[r2SCAN, intrinsic part, bands filled at 300 K] Bi2Pd3Au4Te6 (space group P-3m1): spin-Hall conductivity (SHC) at the r²SCAN level = 710 ħ/e S/cm, r2SCAN spin Hall conductivity with spin polarization parallel to the spin current = 337 ħ/e S/cm
[r2SCAN, intrinsic part, bands filled at 300 K] Bi4Te (space group Cm): spin-Hall conductivity (SHC) at the r²SCAN level = 619 ħ/e S/cm, r2SCAN spin Hall conductivity with spin polarization parallel to the spin current = 293 ħ/e S/cm
[r2SCAN, intrinsic part, bands filled at 300 K] GeIr3Te2 (space group P-3m1): spin-Hall conductivity (SHC) at the r²SCAN level = 332 ħ/e S/cm, r2SCAN spin Hall conductivity with spin polarization parallel to the spin current = 104 ħ/e S/cm
[r2SCAN, intrinsic part, bands filled at 300 K] Tl4PbBi3 (space group I4/mcm): spin-Hall conductivity (SHC) at the r²SCAN level = 858 ħ/e S/cm, r2SCAN spin Hall conductivity with spin polarization parallel to the spin current = 387 ħ/e S/cm
[r2SCAN, intrinsic part, bands filled at 300 K] PaGeTe (space group P4/nmm): spin-Hall conductivity (SHC) at the r²SCAN level = -389 ħ/e S/cm, r2SCAN spin Hall conductivity with spin polarization parallel to the spin current = 61 ħ/e S/cm
[r2SCAN, intrinsic part, bands filled at 300 K] LaAu2Hg3 (space group P6/mmm): spin-Hall conductivity (SHC) at the r²SCAN level = 389 ħ/e S/cm
[r2SCAN, intrinsic part, bands filled at 300 K] NaAu2Tl (space group P63/mmc): spin-Hall conductivity (SHC) at the r²SCAN level = 60 ħ/e S/cm, r2SCAN spin Hall conductivity with spin polarization parallel to the spin current = 119 ħ/e S/cm
[r2SCAN, intrinsic part, bands filled at 300 K] HfTa2N2 (space group R-3m): spin-Hall conductivity (SHC) at the r²SCAN level = -824 ħ/e S/cm, r2SCAN spin Hall conductivity with spin polarization parallel to the spin current = 180 ħ/e S/cm